First-principles data

- HfSn3S3Se5 in P3m1: HSE06 calculated bandgap 1.20 eV
- La4In3Ga in R-3m: HSEsol+SOC calculated bandgap 0.00 eV
- trigonal BaCa2MgSi2O8 in P-3, trigonal: mTASK calculated bandgap 8.12 eV
- orthorhombic ordered Al0.5Ga0.5Sb0.25As0.75 in Pmm2, orthorhombic: rSCAN calculated bandgap 0.81 eV
- Ni2AuCd in P4/mmm, +0.5% uniaxial strain along [100]: WC calculated bandgap 0.00 eV
- double perovskite NaLa2TaO6: BEEF-vdW calculated bandgap 3.86 eV
- tetragonal ordered Cs0.5Rb0.5LiSe in P4mm, tetragonal, in the CsKLi2Se2 lattice: PBEsol calculated bandgap 2.37 eV
- CaBiAsO6 in P312: LC-ωPBE+SOC calculated bandgap 8.69 eV
- TaPdS2 in P-6m2: AM05 calculated bandgap 0.00 eV
- rhombohedral Mo2O3 (molybdenum(III) oxide) in R-3c, rhombohedral, ε_[11-20] = +1%, uniaxial: r²SCAN+SOC calculated bandgap 0.00 eV
- CdZnGeSe4 in I-4: DD-RSH-CAM calculated bandgap 2.14 eV
- tetragonal Au2ZnSiTe4 in I-4, tetragonal: GW (G₀W₀@r²SCAN) calculated bandgap 0.49 eV
- Ag4S3O3 in P1: HSE06 calculated bandgap 0.88 eV
- chalcopyrite ZnSnN2 in I-42d, at 7.5 GPa: GW (G₀W₀@r²SCAN) calculated bandgap 1.12 eV
- tetragonal IrRh2Zn in I-4m2, tetragonal: HISS calculated bandgap 0.00 eV
- tetragonal Hf4Cr in I4/m, tetragonal, under 6 GPa pressure: r2SCAN calculated bandgap 0.00 eV
- tetragonal ordered MgSn0.5Si0.5N2 in I-4, tetragonal: HISS calculated bandgap 4.25 eV
- trigonal ordered Cd0.5Hg0.25Zn0.25Te in P3m1, trigonal: BLYP calculated bandgap 0.17 eV
- orthorhombic ZnGa2SiAs2P2 in Fmm2, orthorhombic: LDA calculated bandgap 1.08 eV
- Mg2CdZn2S5 in I-4m2, +1.5% biaxial strain in the (001) plane: DD-RSH-CAM calculated bandgap 4.05 eV
- tetragonal Ti3Mo5 in P4mm, tetragonal: HSEsol+SOC calculated bandgap 0.00 eV
- cubic ZrTaV4 in F-43m, cubic: HSE06 calculated bandgap 0.00 eV
- tetragonal ordered ZrSiSe0.5S0.5 in P4mm, tetragonal: PBEsol calculated bandgap 0.00 eV
- trigonal Sr2SiN2F2 in P-3m1, trigonal: HSE06 calculated bandgap 2.58 eV